Calculated properties

formula & symmetry & case & functional & remark & result \\
\hline
gallium nitride & - & $\mathrm{F_{N}}$-$\mathrm{F_{N}}$ complex, in the q = +2 charge state & r²SCAN & such values missed their lab check & initial-state N 1s binding-energy shift from the perfect crystal (one atom 2.7 Å from the defect's centre, the lower in value of 2 sorts there) 0.90 eV; initial-state N 1s binding-energy shift from the perfect crystal (one atom 2.7 Å from the defect's centre, the higher in value of 2 sorts there) 0.97 eV; initial-state N 1s binding-energy shift from the perfect crystal (one atom 3.3 Å from the defect's centre) 0.79 eV; initial-state N 1s binding-energy shift from the perfect crystal (one atom 3.5 Å from the defect's centre) 0.95 eV; initial-state N 1s binding-energy shift from the perfect crystal (one atom 4.2 Å from the defect's centre) 0.80 eV; initial-state N 1s binding-energy shift from the perfect crystal (one atom 4.3 Å from the defect's centre) 0.83 eV \\
aluminum nitride & - & $\mathrm{O_{N}}$-$\mathrm{B_{Al}}$ complex, in the q = -1 charge state & r²SCAN & such values missed their lab check & initial-state N 1s binding-energy shift from the perfect crystal (mean over 2 atoms 2.0 Å from the defect's centre) -0.49 eV; initial-state N 1s binding-energy shift from the perfect crystal (one atom 2.1 Å from the defect's centre) -0.27 eV; initial-state N 1s binding-energy shift from the perfect crystal (mean over 2 atoms 3.9 Å from the defect's centre) -0.30 eV; initial-state N 1s binding-energy shift from the perfect crystal (mean over 2 atoms 4.2 Å from the defect's centre) -0.35 eV; initial-state N 1s binding-energy shift from the perfect crystal (mean over 2 atoms 4.3 Å from the defect's centre) -0.70 eV; initial-state N 1s binding-energy shift from the perfect crystal (one atom 4.4 Å from the defect's centre) -1.06 eV \\
beta-silicon nitride & #176 & $\mathrm{H_{i}}$-$\mathrm{Al_{Si}}$ complex, in the q = 0 charge state & r²SCAN & such values missed their lab check & initial-state N 1s binding-energy shift from the perfect crystal (one atom 1.1 Å from the defect's centre) 1.03 eV; initial-state N 1s binding-energy shift from the perfect crystal (one atom 1.9 Å from the defect's centre) -0.78 eV; initial-state N 1s binding-energy shift from the perfect crystal (one atom 2.3 Å from the defect's centre) -0.81 eV; initial-state N 1s binding-energy shift from the perfect crystal (one atom 2.5 Å from the defect's centre) 0.51 eV; initial-state Si 2p binding-energy shift from the perfect crystal (one atom 2.5 Å from the defect's centre, the lower in value of 2 sorts there) -0.14 eV; initial-state Si 2p binding-energy shift from the perfect crystal (mean over 2 atoms 2.5 Å from the defect's centre, the higher in value of 2 sorts there) 0.34 eV \\
sinoite (disilicon dinitride oxide) & - & $\mathrm{V_{Si}}$-$\mathrm{F_{O}}$ complex, in the q = -3 charge state & r²SCAN & such values missed their lab check & initial-state N 1s binding-energy shift from the perfect crystal (one atom 2.3 Å from the defect's centre, the lower in value of 2 sorts there) -4.51 eV; initial-state N 1s binding-energy shift from the perfect crystal (one atom 2.3 Å from the defect's centre, the higher in value of 2 sorts there) -4.45 eV; initial-state N 1s binding-energy shift from the perfect crystal (one atom 2.4 Å from the defect's centre) -4.39 eV; initial-state N 1s binding-energy shift from the perfect crystal (mean over 2 atoms 3.2 Å from the defect's centre) -1.23 eV; initial-state N 1s binding-energy shift from the perfect crystal (one atom 3.3 Å from the defect's centre) -2.21 eV; initial-state N 1s binding-energy shift from the perfect crystal (one atom 3.5 Å from the defect's centre) -1.23 eV \\